Calculated properties

r2SCAN+rVV10 run on CrCuTe4 (P2/m), ε_biax = +1.5% in the (100) plane finished: density of states within about 0.2 eV of the Fermi level = 0.296 states/eV per atom, spin polarisation near the Fermi level = -13.93 %, largest spin moment on one atom = 3.181 μB, energy relative to the unstrained cell = 3.195 meV/atom, mean in-plane stress, positive in tension = 1.322 GPa
PET-MAD-S 1.6 (machine-learned potential) run on Al2LaSi2 (P-3m1), ε_biax = +2% in the (0001) plane (remark: without LO-TO splitting) finished: highest zone-center phonon = 339 cm⁻¹
vdW-DF3-opt2 run on ordered AlP0.75Sb0.25 (Amm2), +2% axial strain in the [100] direction finished: energy relative to the unstrained cell = 2.956 meV/atom, uniaxial stress, positive in tension = 2.083 GPa
GGA-PBEsol run on NiCN2 (R-3m) finished: largest spin moment on one atom = 1.161 μB
GGA-PBEsol run on Hf2GeAs3 (P-4m2) finished: volume = 18.2 Å³ per atom
GGA-PBEsol run on GaLuO3 (R32) finished: electron effective mass = 0.31 electron masses
AM05 run on BaIn3Ru (Pm-3m) finished: volume = 27.2 Å³ per atom
r²SCAN run on Al2CNSc4 (P-3m1) finished: density of states within about 0.2 eV of the Fermi level = 0.448 states/eV per atom
HSE run on NiTa (P4/nmm) (remark: without LO-TO splitting) finished: highest zone-center phonon = 232 cm⁻¹
HSE run on Br4CsFr3I4 (Amm2) finished: density = 4.014 g/cm³, mean distance to the nearest neighbour = 3.163 Å, lattice constant a = 7.572 Å, lattice constant b = 7.572 Å, lattice constant c = 23.51 Å, mean distance from the I site to its first shell of neighbours = 3.120 Å
BLYP run on aluminum orthoniobate (F-43m) finished: calculated band gap = 4.50 eV
r²SCAN run on Al2In3P4Sb (R3m), ε_biax = +4.5% in the (0001) plane finished: lattice constant a = 4.317 Å, lattice constant c = 50.03 Å, density = 3.974 g/cm³, mean distance to the nearest neighbour = 2.532 Å, shortest distance from Sb to its first shell of neighbours = 2.650 Å, longest distance from Sb to its first shell of neighbours = 2.743 Å
MACE-MPA-0 (machine-learned potential) run on InPt2Zn (Pmm2), ε_biax = +1% in the (010) plane finished: lowest optical phonon at the zone centre (negative if imaginary) = 41.18 cm⁻¹
HSE run on Ge4PbS2SnTe4 (Cm), (001)-plane biaxial strain: +3%, cell clamped out of plane finished: calculated smallest direct gap = 1.085 eV, energy relative to the unstrained cell = 10.90 meV/atom, mean in-plane stress, positive in tension = 1.977 GPa
r²SCAN run on Pd3ScZn2 (P4/mmm), lattice fixed to that of Mg2ScPd3 finished: density of states within about 0.2 eV of the Fermi level = 0.421 states/eV per atom, Drude plasma energy (mean over directions) = 5.479 eV, Drude plasma energy (in the basal plane) = 5.374 eV, Drude plasma energy (along c) = 5.684 eV, resistivity times mean free path, ρλ (mean over directions) = 11.58 10⁻¹⁶ Ω m², resistivity times mean free path, ρλ (in the basal plane) = 12.61 10⁻¹⁶ Ω m²
HSE run on stannite Cu2SiTe4Zn, under an applied pressure of 1.5 GPa finished: lattice constant a = 5.946 Å, lattice constant c = 11.86 Å, density = 5.788 g/cm³, mean distance to the nearest neighbour = 2.550 Å, shortest distance from Si to its first shell of neighbours = 2.527 Å, longest distance from Si to its first shell of neighbours = 2.527 Å; vs experimental value: Cu2SiTe4Zn (stannite, I-42m) at ambient pressure: density = 5.77 g/cm³ (300 K, X-ray); Cu2SiTe4Zn (tetragonal, I-42m) at ambient pressure: a = 5.98, c = 11.78 Å
GGA-PBEsol run on disodium diselenide (P-62m) finished: volume = 24.9 Å³ per atom
GGA-PBEsol run on Pb3ZnSn2S6 (C2/m) finished: lowest optical phonon at the zone centre (negative if imaginary) = -87.92 cm⁻¹
LDA+SOC run on ordered AlAs0.5Sb0.5 (P3m1), ε_biax = +1% in the (0001) plane (remark: doubtful: the gap is so narrow that the bands may be crossed or inverted) finished: calculated band gap = 0.03 eV
r²SCAN run on TaPt2 (Cmcm) finished: density of states within about 0.2 eV of the Fermi level = 0.345 states/eV per atom, Drude plasma energy (mean over directions) = 4.353 eV, resistivity times mean free path, ρλ (mean over directions) = 15.82 10⁻¹⁶ Ω m²
r2SCAN+D3(BJ) run on S4Se2TiZr (Pm) finished: formation energy = -1.26 eV per atom
HISS run on BaRaSe2 (R-3m) (remark: without LO-TO splitting) finished: highest zone-center phonon = 137 cm⁻¹
r²SCAN run on F3NO4Sn3 (R3) finished: volume = 17.5 Å³ per atom
DFT-LDA run on Bi2Te2Se (Immm) finished: volume = 32.0 Å³ per atom
HSEsol run on H4SY2 (R-3m) (remark: without LO-TO splitting) finished: highest zone-center phonon = 1304 cm⁻¹
PET-OMat-S (machine-learned potential) run on N6Nb3Ta2Ti (P3m1) finished: shear modulus (Hill average) = 207.5 GPa, Young's modulus (Hill average) = 509.7 GPa, elastic constant C11 = 583.9 GPa, elastic constant C12 = 175.2 GPa, elastic constant C13 = 139.8 GPa, elastic constant C33 = 742.9 GPa
r²SCAN run on Pd2B (C2/m) (remark: without LO-TO splitting) finished: highest zone-center phonon = 556 cm⁻¹
LDA (VWN) run on HfTi3CN3 (Pm-3m) finished: density of states within about 0.2 eV of the Fermi level = 0.341 states/eV per atom
BEEF-vdW run on Ti4V4C3N (I4mm) finished: formation energy = -0.72 eV per atom
DFT-LDA run on Heusler AlRu2Ta finished: density of states within about 0.2 eV of the Fermi level = 0.043 states/eV per atom
r2SCAN+rVV10 run on Cd4MgSe4Te (Imm2) finished: volume = 29.2 Å³ per atom
HSE12 run on AuCsSe2Zn (Cmme), applied [001]–[100] shear of +2.25% finished: calculated smallest direct gap = 3.140 eV